## formation of cyclo[CH2CH2CH2CH2CH2CH2CH2CH]* and H* from cyclo[CH2CH2CH2CH2CH2CH2CH2CH2]* on the Cu(111) facet
optB88-vdW//rev-vdW-DF2 results
remark: the same calculation in rev-vdW-DF2 missed its lab check
activation barrier from the adsorbed reactant: 1.62 eV
energy of the transition state relative to the gas-phase reactant: 0.84 eV

## Ru deposition on an Ru(0001) substrate by thermal ALD with sequential exposures to RuO4 and then CO, doses: 10 Pa for 2 s then 100 Pa for 10 s, with 5 s purges
a mean-field microkinetic model on optB88-vdW//rev-vdW-DF2 (worse than guessing on published processes) results
remark: this model missed its lab check; self-limited growth
net Ru growth per cycle (100 °C): 3.8 atoms/nm²
net Ru growth per cycle (200 °C): 3.6 atoms/nm²
net Ru growth per cycle (300 °C): 3.5 atoms/nm²
net Ru growth per cycle (400 °C): 3.5 atoms/nm²

## Al(CH3CH(CH2)CH3)2(iPr-amd) adsorbed on Al/Co-terminated CoAl(110), iPr-amd: N,N'-diisopropylacetamidinate
rev-vdW-DF2 results
remark: this method missed its lab check on binding energies
harmonic free energy of adsorption at 10 Pa (200 °C): 0.23 eV
harmonic free energy of adsorption at 10 Pa (300 °C): 0.60 eV
harmonic free energy of adsorption at 10 Pa (400 °C): 0.96 eV

## fcc cesium
PBEsol results
lattice constant a: 7.584 Å

## amorphous SiO2 with 4.1 OH per nm², reaction O-Si(OEt)3* + H2O → O-Si(OH)(OEt)2* + EtOH (co-reactant's ligand exchange; following O-H* + Si(OEt)4 → O-Si(OEt)3* + EtOH; the grafted Si is bonded to one O of the surface), 1.45 nm² cell
ωB97M-V//r2SCAN+rVV10 results
remark: r2SCAN+rVV10 missed its lab check on barriers; a higher saddle may lie on the way; a lower path may exist; one patch of a glass that a learned potential made
activation barrier (from the adsorbed state): 1.23 eV
transition-state energy (relative to the separated reactants): 0.76 eV
reverse barrier (from the adsorbed products): 0.75 eV

## gas-phase dissociative electron attachment e⁻ + AlMe(NEtMe) → AlMe + NEtMe⁻
B2GP-PLYP-D3(BJ)//ωB97X-D3(BJ) results
remark: not checked against measurements
thermochemical threshold energy at 0 K: 1.84 eV

## InGaZnO4 in the amorphous phase, O atom (neighbours Ga at 1.87 Å (which has 4 O), Ga at 1.96 Å (5 O), Ga at 2.02 Å (6 O), In at 2.21 Å (6 O)), melt-quench model no. 4, without defects
r²SCAN results
remark: not checked against measurements; a learned potential made the glass
initial-state O 1s binding-energy shift (relative to its element's mean in the defect-free film): -0.26 eV

## H2S adsorbate on β-phase Si3N4(0001) with 6.0 Cl and 6.0 NH per nm², not dissociated, surface concentration 0.67E14 cm-2
r2SCAN+rVV10 results
net Bader charge on the adsorbate: 0.01 e
vacuum level shift on adsorption: 0.06 eV

## amorphous In-Ga-Zn-O (In:Ga:Zn = 1:1:4), O atom (bonded to 1 In and 3 Zn at 1.94 to 2.18 Å), melt-quench model no. 3, without defects
LAK on r2SCAN geometries results
remark: such values missed their lab check; a learned potential made the glass
quadrupole coupling C_Q of ¹⁷O: 2.17 MHz

## monoclinic hafnium oxide, Va_O–F_O, net charge +1, at one O lattice position having 4 Hf atoms 2.14 to 2.25 Å away and another having 3 Hf atoms 2.04 to 2.14 Å away
r²SCAN results
Bader charge of Hf (one atom 1.6 Å from the defect's centre): 2.30 e
Bader charge of O (one atom 2.4 Å from the defect's centre, the lower in value of 2 sorts there): -1.37 e
Bader charge of O (mean over 2 atoms 2.4 Å from the defect's centre, the higher in value of 2 sorts there): -1.30 e
Bader charge of Hf (one atom 2.7 Å from the defect's centre): 2.50 e
Bader charge of Hf (one atom 2.8 Å from the defect's centre): 2.67 e
Bader charge of Hf (one atom 3.0 Å from the defect's centre): 2.10 e

## reaction Mo(PhEt)* → Mo(cyclo[C(CHCH3)CHCHCHCHCH])* + H* on Mo(111), PhEt: ethylbenzene
optB88-vdW//rev-vdW-DF2 results
remark: the same calculation in rev-vdW-DF2 missed its lab check
activation barrier from the adsorbed reactant: 0.59 eV

## RhAl(110) slab with one Cl atom substituted at the Rh site 4.3 Å below its Al/Rh-terminated surface
rev-vdW-DF2 results
remark: this method missed its lab check on pure metals
substitution energy (Cl taken from gaseous HCl minus ½ H2, Rh returned to solid Rh): 5.25 eV

## Os2Al3 in I4/mmm, #139, 0.2 at.% Os-rich
RPBE + transition-state theory with r2SCAN vibrations results
remark: the same calculation in r2SCAN missed its lab check on diffusion in compounds; uses lower magnetic states in which it wasn't relaxed; a lower path may exist
Arrhenius activation energy at 300 °C of the net-transport (not tracer) diffusivity of Al (along c): 3.61 eV
log10 of the net-transport (not tracer) diffusivity of Al in cm²/s at 100 °C (along c): -49.6
log10 of the net-transport (not tracer) diffusivity of Al in cm²/s at 300 °C (along c): -32.6
log10 of the net-transport (not tracer) diffusivity of Al in cm²/s at 400 °C (along c): -27.9

## isolated slab with 6 metal-atom layers built from bulk ferroelectric Pca21 ZrO2 in the (001) orientation, polar axis c, with 1 × (O added as a peroxide) on each face per 27 Å² cell, faces named by its polarization as cut
r2SCAN+rVV10 results
remark: not checked against measurements; the film left that phase as it relaxed, and what it became depends on the search
mean bond length of peroxide O bound to 2 cations (at the polarization's positive face): 2.21 Å
mean Bader charge of peroxide O bound to 2 cations (at the polarization's positive face): -0.68 e

## otherwise H-covered Si(110), band of the Si-H stretch of SiH3 bonded to Si (3 modes per cell) at the reacting site after the step SiH4(g) → SiH3* + H* (at two bonded surface atoms (bare Si and bare Si)), 1.3 nm² cell
PBEsol results
remark: not checked against measurements; the product may have lower forms
infrared intensity (per cell, field normal to the surface): 25 km/mol

## gas-phase reaction [ScBr3]2 → 2 ScBr3
PBE0-D3(BJ) results
remark: not checked against measurements
dissociation enthalpy at 298 K: 191.2 kJ/mol
reaction entropy at 298 K and 1 bar: 179 J/(mol K)